Computed values

a-InGaZnO4 at a low density of 5.53 g/cm³, O atom (bonded to 1 In and 2 Ga; 2.90 Å from the defect) at an O vacancy holding one H (charge -1; as H on metal; the missing O was bonded to 3 In and 1 Ga; nearest metals Ga at 1.9 Å, In at 2.6 Å, In at 2.7 Å, In at 3.1 Å and Ga at 3.2 Å) by LAK on r²SCAN geometries (remark: such values missed their lab check; a learned potential made the glass; metals trap two of the electrons, and in HSE06 such forms are almost never as stable as charge +1; includes a lasting rearrangement of the glass) → quadrupole coupling C_Q of ¹⁷O 3.75 MHz